Calculated properties

Formula	Case	Functional	Mean atomic volume [Å³ per atom]
rock-salt hafnium carbide	(110) plane strained biaxially by +1%	optB88-vdW	12.8